DFT results

single Mn atom adsorbed on Ru(101̄0); r2SCAN+rVV10 (remark: this method missed its lab check on metal adatoms; the slab's magnetism may be an artefact); adsorption energy from the free atom (negative if bound): -4.027 eV